Calculated properties

When HfNd₂Rb₂S₆ [C2/m, no. 12] is calculated with r2SCAN+rVV10, the electron effective mass along b is 0.41 m_e, the m_e* (14° from [101]) is 0.92 m_e and the m_e* (5° from [101̄]) is 2.1 m_e.

When Sr2BiTaO6 [P4mm] is calculated with r2SCAN, the calculated smallest direct gap including spin–orbit coupling (SOC) is 1.80 eV.

We ran r2SCAN+rVV10 on Pr2GeBrCl [P3m1] and found that its formation energy per atom is -1.8 eV/atom.

When AlGaY₂Ge [Pmmn, no. 59] is calculated with r2SCAN, the average Bader volume of Y is 17.0 Å³, the average Bader volume of Ga is 31.8 Å³, the average Bader volume of Al is 14.5 Å³ and the average Bader volume of Ge is 35.7 Å³.

We ran r2SCAN on Au₄MnHf [P4/mmm, no. 123] and found that its average QTAIM charge of Hf is 1.91 e, its average QTAIM charge of Mn is 1.05 e and its average QTAIM charge of Au is -0.74 e.

When Al₂PdRhLa [P4/nmm, no. 129] is calculated with r2SCAN, the volume-specific absorption cross-section σ_abs/V of a small sphere in H₂O (400–700 nm) is 22 μm²/μm³ and the volume-specific absorption cross-section σ_abs/V of a small sphere in H₂O (700–1350 nm) is 5.4 μm²/μm³.

When PdCaBa₃O₆ [R3̄c, no. 167] is calculated with r2SCAN, the shear elastic modulus is 52.3 GPa, the Young's modulus is 134 GPa, the Poisson's coefficient ν is 0.28, the density is 6.13 g/cm³, the bulk modulus B is 102 GPa and the Ranganathan–Ostoja-Starzewski anisotropy index is 0.13.

When Au₃Sc₂ [I4/mmm, no. 139] is calculated with r2SCAN, the Drude plasma frequency is 4.35 eV, the root-mean-square Fermi velocity is 5.46 ×10⁵ m/s, the bulk resistivity × electron mean free path is 14.8 ×10⁻¹⁶ Ω m², the smallest principal plasma frequency is 3.98 eV, the plasma frequency along the direction where it is highest is 4.52 eV and the resistivity–mean free path product along the best axis is 14.1 ×10⁻¹⁶ Ω m².

We ran r2SCAN on Bi₂AgSbO₆ [R3, no. 146] (remark: elastically unstable) and found that its 15 component of the elastic stiffness tensor in Voigt notation is 14.9 GPa.

We ran r2SCAN on K₃IF₈ [I4/mmm, no. 139] and found that its average QTAIM charge of K is 0.90 e, its average QTAIM charge of I is 3.01 e and its average QTAIM charge of F is -0.72 e.

When K3Cu2Br7 [I4/mmm] is calculated with r2SCAN+U+rVV10, the free-carrier plasma energy without interband screening is 2.31 eV, the lowest unscreened intraband plasma energy over electric-field directions is 0.37 eV, the lowest volume plasmon energy E_p is 1.64 eV, the width of the transparency window above the plasmon is 0.00 eV, the opaque-surface solar absorptance α_sol is 69 % and the daylight transmittance of a 10 nm film is 89 %.

We ran r2SCAN on RhBa₂N₂ [I4/mmm, no. 139] and found that its bulk modulus is 63 GPa.

We ran r2SCAN on gallium trifluoride [R3̄c, no. 167] and found that its occupation n_4s per Ga atom is 0.4, its occupied Ga 4s band centre relative to the VBM is -5.15 eV, its occupation n_4p per Ga atom is 0.6, its occupied Ga 4p band centre relative to the VBM is -2.92 eV, its occupation n_2p per F atom is 5.6 and its occupied F 2p band centre relative to the VBM is -1.36 eV.

We ran r2SCAN on Sc₂Gd₂Ge₂O [I4/mmm, no. 139] and found that its average Bader volume of Gd is 20.5 Å³, its average Bader volume of Sc is 10.9 Å³, its average Bader volume of Ge is 33.0 Å³ and its average Bader volume of O is 12.1 Å³.

We ran r2SCAN on Ni2Cu5Zn5 [C2/m] and found that its interband ε_2 at 0.5 eV is 73, its interband ε_2 at 0.75 eV is 36, its interband ε_2 at 1 eV is 24, its interband ε_2 at 1.25 eV is 17, its interband ε_2 at 1.5 eV is 16 and its interband ε_2 at 2 eV is 15.

When Au₃MoHf₄ [P4/mmm, no. 123] is calculated with r2SCAN, the zz component of the Mo electric-field-gradient tensor in its principal axis system is 13.3 ×10²¹ V/m², the Mo quadrupolar asymmetry parameter η_Q is 0.00, the unsigned quadrupole coupling constant (QCC) of Mo is 7.09 MHz and the position of the highest-frequency peak in the molybdenum NQR spectrum is 2.13 MHz.